Task: estimate the r2SCAN result for Zr8C3N4 (C2/m) (remark: 100% if the elements aren't told apart).
Answer: area fraction of the dominant facet family in the Wulff shape 34 %

Q: What does r2SCAN give for Mn2Au5 (C2/m) (remark: 61% if the elements aren't told apart)?
A: The area fraction of the dominant facet family in the Wulff shape is 32 %.

Task: estimate the r2SCAN result for Co5Ga (C2/m) (remark: 56% if the elements aren't told apart).
Answer: area fraction of the dominant facet family in the Wulff shape 29 %

Task: estimate the r2SCAN result for FeCo6 (R-3) (remark: 44% if the elements aren't told apart).
Answer: area fraction of the dominant facet family in the Wulff shape 34 %

Task: estimate the r2SCAN+rVV10 result for Sc4As3S (Cmmm) (remark: 100% if the elements aren't told apart).
Answer: area fraction of the dominant facet family in the Wulff shape 68 %

Task: estimate the r2SCAN+rVV10 result for Er5GaS4 (I4/m) (remark: 87% if the elements aren't told apart).
Answer: area fraction of the dominant facet family in the Wulff shape 54 %

Q: What does r2SCAN give for Sc2MgCu3 (P-3m1) (remark: 65% if the elements aren't told apart)?
A: The area fraction of the dominant facet family in the Wulff shape is 39 %.

Task: estimate the r2SCAN+rVV10 result for Lu4AsS3 (I4/mmm) (remark: 100% if the elements aren't told apart).
Answer: area fraction of the dominant facet family in the Wulff shape 66 %

Task: estimate the r2SCAN+rVV10 result for SbAs3Te6 (Cm).
Answer: area fraction of the dominant facet family in the Wulff shape 27 %

Task: estimate the r2SCAN+rVV10 result for Na6ScTa3Si6O24 (P1) (remark: with most of the surface rearranged).
Answer: area fraction of the dominant facet family in the Wulff shape 27 %

Q: What does r2SCAN give for Nd4InSe3 (I4/mmm) (remark: 100% if the elements aren't told apart)?
A: The area fraction of the dominant facet family in the Wulff shape is 68 %.

Task: estimate the r2SCAN result for ScHf4NbSi4 (Pm) (remark: 49% if the elements aren't told apart).
Answer: area fraction of the dominant facet family in the Wulff shape 15.8 %

Task: estimate the r2SCAN result for Mn2Co4GaGe (R-3m) (remark: 47% if the elements aren't told apart).
Answer: area fraction of the dominant facet family in the Wulff shape 24 %

Q: What does r2SCAN give for ThSc2 (Cmcm) (remark: 49% if the elements aren't told apart)?
A: The area fraction of the dominant facet family in the Wulff shape is 34 %.

Task: estimate the r2SCAN+rVV10 result for AgZnGaTe3 (Cm).
Answer: area fraction of the dominant facet family in the Wulff shape 38 %

Task: estimate the r2SCAN result for ReNi2 (Immm) (remark: 54% if the elements aren't told apart).
Answer: area fraction of the dominant facet family in the Wulff shape 42 %

Task: estimate the r2SCAN result for Zr8O3N (C2/m) (remark: 55% if the elements aren't told apart).
Answer: area fraction of the dominant facet family in the Wulff shape 40.2 %

Task: estimate the r2SCAN result for WO(SO4)2 (P21/c).
Answer: area fraction of the dominant facet family in the Wulff shape 65 % and elongation of the equilibrium crystal habit 1.47

Task: estimate the r2SCAN+rVV10 result for In4SbTe3 (I4/mmm) (remark: 74% if the elements aren't told apart).
Answer: area fraction of the dominant facet family in the Wulff shape 50 %

Q: What does r2SCAN give for Zr3TaSi2 (Fmm2) (remark: 59% if the elements aren't told apart)?
A: The area fraction of the dominant facet family in the Wulff shape is 29.6 %.

Task: estimate the r2SCAN result for TiNb4In (Cm) (remark: 31% if the elements aren't told apart).
Answer: area fraction of the dominant facet family in the Wulff shape 20 %

Q: What does r2SCAN give for Nb3Mo3Al2 (R32) (remark: 49% if the elements aren't told apart)?
A: The area fraction of the dominant facet family in the Wulff shape is 24.7 %.

Q: What does r2SCAN give for Sc2MnNi3 (R-3m) (remark: 54% if the elements aren't told apart)?
A: The area fraction of the dominant facet family in the Wulff shape is 22 %.

Task: estimate the r2SCAN result for YNi3ZnAl (P2/m) (remark: 27% if the elements aren't told apart).
Answer: area fraction of the dominant facet family in the Wulff shape 16 %

Task: estimate the r2SCAN+rVV10 result for La2MgIn3 (Fmmm) (remark: 62% if the elements aren't told apart).
Answer: area fraction of the dominant facet family in the Wulff shape 44 %

Q: What does r2SCAN give for Fe5Co (Cmmm) (remark: 34% if the elements aren't told apart)?
A: The area fraction of the dominant facet family in the Wulff shape is 22 %.